Simulation summary

Compound	Symmetry	Method	Formation energy [eV per atom]
PtSnHfS6	P-31c	r²SCAN+rVV10	-0.9
NiZrGe2	P4/nmm	MACE-MPA-0 (machine-learned potential)	-0.6